{"formula": "Hf3Ta2WN6", "sg": "P3m1", "xc": "r2SCAN", "lattice constant a [Å]": 3.006, "lattice constant c [Å]": 16.79, "density [g/cm³]": 14.72, "mean distance to the nearest neighbour [Å]": 2.198, "shortest distance from N to its first shell of neighbours [Å]": 2.168, "longest distance from N to its first shell of neighbours [Å]": 2.328}
{"formula": "Ag2 Al3 Co1", "sg": "P4/mmm, No. 123", "xc": "WC", "net magnetic moment [μB per atom]": 0.08}
{"formula": "Cd2 Pb3 S5", "sg": "I4/mmm, No. 139", "xc": "PBEsol", "calculated smallest direct gap [eV]": 0.540}
{"formula": "Mo8 Nb1 W2", "sg": "C2/m, No. 12", "case": "-1.2% biaxial strain in the (001) plane", "xc": "r2SCAN", "lattice constant a [Å]": 12.91, "lattice constant b [Å]": 4.426, "lattice constant c [Å]": 6.953, "density [g/cm³]": 11.79, "mean distance to the nearest neighbour [Å]": 2.702, "shortest distance from Nb to its first shell of neighbours [Å]": 2.731}